Simulation summary

Hf(OiPr)4 adsorbed on bare Ru(0001), molecular adsorption, coverage 0.63 nm⁻² by r²SCAN+rVV10 => shortest adsorbate–surface Hf–Ru distance 2.58 Å, shortest adsorbate–surface O–Ru distance 2.15 Å, shortest adsorbate–surface H–Ru distance 2.06 Å, maximum adsorption-induced Hf–O bond length change 0.203 Å, maximum adsorption-induced C–O bond length change 0.025 Å, maximum adsorption-induced C–H bond length change 0.023 Å